[HSE06] copper iron tin sulfide Cu2FeSnS4 (I-42m), (1 0 0) facet, film thickness 5.4 Å (remark: not the ground state): density of states N(E) averaged over approximately E_F ± 0.2 eV = 0.085 states/eV per atom, spin polarization near the Fermi level = 99.64 %, largest local spin magnetic moment μ_spin = 3.418 μB
[PBEsol+SOC] Sc2IrCo intermetallic (Fm-3m): density of states N(E) averaged over approximately E_F ± 0.2 eV = 0.353 states/eV per atom, largest local spin magnetic moment μ_spin = 0.496 μB, magnitude of the largest atomic orbital magnetic moment = 0.015 μB
[r2SCAN] Ba2MgAu intermetallic (R3m), (11-20) facet, film thickness 19.0 Å: density of states N(E) averaged over approximately E_F ± 0.2 eV = 0.912 states/eV per atom
[HSE06] PdNi4 intermetallic (I4/m), (1 1 0) facet, film thickness 12.0 Å: density of states N(E) averaged over approximately E_F ± 0.2 eV = 0.236 states/eV per atom, spin polarization near the Fermi level = -6.10 %, largest local spin magnetic moment μ_spin = 1.030 μB
[PBEsol] Ag3Cu2 (I4/mmm), (110) surface, 7.9 Å film: density of states N(E) averaged over approximately E_F ± 0.2 eV = 0.281 states/eV per atom
[r2SCAN+SOC] Hf2MoZn2 intermetallic (Cmmm): density of states N(E) averaged over approximately E_F ± 0.2 eV = 0.704 states/eV per atom
[SOGGA] strontium nickel hydride Sr2NiH5 (I4mm), (1 0 0) facet, film thickness 7.8 Å: density of states N(E) averaged over approximately E_F ± 0.2 eV = 0.298 states/eV per atom
[LDA (VWN)] MgYPt2 intermetallic, slab model of the (110) surface, roughly 7 Å in thickness, outermost Mg sites occupied by Cd: density of states N(E) averaged over approximately E_F ± 0.2 eV = 0.277 states/eV per atom
[PBEsol] La3Cu intermetallic (Pnma), (1 0 0) facet, film thickness 7.0 Å: density of states N(E) averaged over approximately E_F ± 0.2 eV = 1.316 states/eV per atom
[optB88-vdW] BaAgCuSb2 (P4/nmm), (100) surface, 4.7 Å film: density of states N(E) averaged over approximately E_F ± 0.2 eV = 0.472 states/eV per atom
[r2SCAN] cerium ruthenium silicide CeRuSi3 (I4mm), (1 0 0) facet, film thickness 4.1 Å: density of states N(E) averaged over approximately E_F ± 0.2 eV = 1.265 states/eV per atom
[r2SCAN+SOC] Pd5Au (C2/m), (010) surface, 4.1 Å film (remark: doubtful): density of states N(E) averaged over approximately E_F ± 0.2 eV = 1.940 states/eV per atom
[r2SCAN] TiTaMo3 intermetallic (Fmm2): density of states N(E) averaged over approximately E_F ± 0.2 eV = 0.882 states/eV per atom
[HSE06] Ta2Al3 intermetallic, slab model of the (100) surface, roughly 9 Å in thickness, outermost Al sites occupied by Ru: density of states N(E) averaged over approximately E_F ± 0.2 eV = 0.441 states/eV per atom
[HSE06] Sc4Rh2CuZn (R-3m): density of states N(E) averaged over approximately E_F ± 0.2 eV = 0.537 states/eV per atom
[HSE06] (1 0 0) CaNiSiGe2 surface (I4mm), film thickness 8.4 Å: density of states N(E) averaged over approximately E_F ± 0.2 eV = 0.319 states/eV per atom